Calculated properties

rutile-type ZrO₂ in #136 by PBEsol -> lowest optical phonon at the zone centre (negative if imaginary) 114.6 cm⁻¹, mean electronic relative permittivity 5.149, long-wavelength refractive index (mean over directions) 2.269, birefringence (extraordinary less ordinary index) 0.140; vs observed: ZrO2 (baddeleyite, P21/c): size of the birefringence 0.07 (single crystal, at 589 nm); ZrO2 (phase not stated): electronic permittivity 4.8 (from refractive index squared), refractive index 2.19 (average index)
VMn₂Ge in #123, -2.4% biaxial strain in the (100) plane by LDA+SOC -> density of states within about 0.2 eV of the Fermi level 0.906 states/eV per atom, largest spin moment on one atom 0.487 μB, largest orbital moment on one atom, in size 0.009 μB
RuSi in #194 by HSE06 (remark: doubtful: the k-mesh, or the interpolation on it, may be too coarse) -> density of states within about 0.2 eV of the Fermi level 0.184 states/eV per atom
W₂S₃ in #11, +1% biaxial strain in the (001) plane by PET-OMat-S (machine-learned potential) -> energy relative to the unstrained cell 1.975 meV/atom, mean in-plane stress, positive in tension 1.917 GPa